DFT (r2SCAN) gives BiSc2O2 (I4/mmm) a compression modulus of 86 GPa.
DFT (r2SCAN) gives Y6Rh5Ga (Immm) a compression modulus of 107 GPa.